Computed values

With rigid-ion Morse (force field), we obtain for the (100) surface of SnGeO4 in I-4m2 (7.8 Å film) a surface formation energy of 1.7 J/m^2.

Calculations on the (100) face of Rh$_{2}$Co$_{4}$Ni in Imm2 (thickness t = 5.2 Å) with GGA-PBE yield a net spin moment of 1.4 μB per atom.

With GGA-PBEsol, we obtain for MnNiTiO$_{4}$ in Imma (remark: not the ground state) a density ρ of 5.046 g/cm3, a mean NN distance of 1.911 angstrom, a cell length a of 5.974 angstrom, a b lattice parameter of 5.977 angstrom, a c lattice constant of 8.313 angstrom and an average distance from Ni to its 6 nearest neighbors of 2.071 angstrom.

Calculations on Cl substituting for S (site 1 of 2) in Ga2Al2Se3S in P3m1 (12.5% Cl) with PBE+D3(BJ) (remark: doubtful: the moment doesn't fit the electron count, so bands are partly filled on this k-mesh) yield a total spin moment per cell of 0.778 μB and a largest local spin magnetic moment μ$_{spin}$ of 0.040 μB.